DFT results

Compound	System	Theory	Result
[Si(C₂H₃O₂)₂(OH)₃]− in water	trigonal bipyramidal, singlet, ligand bound by 2 carboxyl O; ligand, in any protonation state: acetate	ωB97M-V/SMD//B3LYP-D4 with no outer waters	lowest Si–O(carboxyl) Wiberg bond index 0.43; Si–O(ligand carboxyl) Wiberg bond order (max.) 0.45; smallest WBI between Si and coordinated OH⁻ 0.70; Si–OH Wiberg bond order (highest value) 0.73
[Si(C₂O₄)₂(OH)₂]2- in aqueous media	octahedral, singlet, ligand bound by 4 carboxyl O; ligand, in any protonation state: oxalate	ωB97M-V/SMD//B3LYP-D4 with no outer waters	lowest Si–O(carboxyl) Wiberg bond index 0.43; Si–O(ligand carboxyl) Wiberg bond order (max.) 0.44; Si–hydroxido Wiberg BO 0.64
water-solvated [Si(C₂H₄NO₂)₂(OH)₂] complex	octahedral, singlet, ligand bound by 2 amine N and 2 carboxyl O; ligand, in any protonation state: glycinate	ωB97M-V/SMD//B3LYP-D4 with no outer waters	lowest Si–O(carboxyl) Wiberg bond index 0.46; Si–O(ligand carboxyl) Wiberg bond order (max.) 0.47; Wiberg bond order of the Si–N(amine) bond 0.44; smallest WBI between Si and coordinated OH⁻ 0.63; Si–OH Wiberg bond order (highest value) 0.64